{"compound": "Ir3B2", "space_group": "No. 43", "system": "193Ir Mössbauer spectrum", "method": "DFT (r2SCAN)", "average isomer shift relative to Ir metal [mm/s]": -0.35}
{"compound": "Sc3Ir4Ga", "space_group": "No. 166", "system": "193Ir Mössbauer spectrum", "method": "DFT (r2SCAN)", "average isomer shift relative to Ir metal [mm/s]": 0.33}
{"compound": "YIr3P", "space_group": "I4mm", "system": "193Ir Mössbauer spectrum", "method": "DFT (r2SCAN)", "average isomer shift relative to Ir metal [mm/s]": 0.31}
{"compound": "Sc2Ir12P7", "space_group": "No. 174", "system": "193Ir Mössbauer spectrum", "method": "DFT (r2SCAN)", "average isomer shift relative to Ir metal [mm/s]": -0.77}
{"compound": "Ba2Ir2GaSn3", "space_group": "No. 8", "system": "193Ir Mössbauer spectrum", "method": "DFT (r2SCAN)", "average isomer shift relative to Ir metal [mm/s]": 0.04}
{"compound": "CaTi4Ir5", "space_group": "P4/mmm", "system": "193Ir Mössbauer spectrum", "method": "DFT (r2SCAN)", "average isomer shift relative to Ir metal [mm/s]": 1.31}
{"compound": "FeRh2Ir5", "space_group": "I4/mmm", "system": "193Ir Mössbauer spectrum", "method": "DFT (r2SCAN)", "average isomer shift relative to Ir metal [mm/s]": 0.41}
{"compound": "Sr3Ir3Si2", "space_group": "Pnma", "system": "193Ir Mössbauer spectrum", "method": "DFT (r2SCAN)", "average isomer shift relative to Ir metal [mm/s]": 1.19}
{"compound": "Ca2Ir2Ga3Al", "space_group": "Cm", "system": "193Ir Mössbauer spectrum", "method": "DFT (r2SCAN)", "average isomer shift relative to Ir metal [mm/s]": 0.96}
{"compound": "FeIr3", "space_group": "No. 65", "system": "193Ir Mössbauer spectrum", "method": "DFT (r2SCAN)", "average isomer shift relative to Ir metal [mm/s]": 0.33}
{"compound": "Sc2CrIr5B2", "space_group": "No. 127", "system": "193Ir Mössbauer spectrum", "method": "DFT (r2SCAN)", "average isomer shift relative to Ir metal [mm/s]": 0.28}
{"compound": "Y5Ir4Si14", "space_group": "No. 14", "system": "193Ir Mössbauer spectrum", "method": "DFT (r2SCAN)", "average isomer shift relative to Ir metal [mm/s]": 0.28}